Computed values

Task: estimate the r²SCAN+rVV10 result for a short-circuited IrAl(110)/HfO2(001)/IrAl(110) capacitor with a ferroelectric Pca2_1 film (8 cation planes thick, CsCl-type IrAl strained to fit the film, abrupt single-domain model, polarization counted from cubic fluorite, polarized from bottom to top, with one O moved from the film's outermost layer into the electrode at the bottom interface, one per 79 Å², neutral cell) (remark: this method missed its lab check).
Answer: energy to move that O into the electrode 3.60 eV